HgZn3S3Se (R3m, No. 160) was studied in DFT-PBEsol, where its formation energy equals -0.6 eV per atom. Within DFT-PBEsol, Au4CuAl (Cmmm, No. 65) is found to have a resistivity at 300 K of 8 μΩ cm. Within DFT-PBEsol, Fe2Pd3Au (P4/mmm) is found to have an elastic constant C13 of 158.9 GPa, an elastic constant C33 of 253.5 GPa, an elastic constant C44 of 85.63 GPa, a largest spin moment on one atom of 3.009 μB, a Poisson's ratio (Hill average) of 0.340 and a longitudinal speed of sound in a polycrystal of 4.768 km/s. Within optB86b-vdW, CoGeSTe (Cm) (on the lattice of SnGeSTe) is found to have a density of states within about 0.2 eV of the Fermi level of 0.637 states/eV per atom, a spin polarisation near the Fermi level of -62.30 % and a largest spin moment on one atom of 1.518 μB.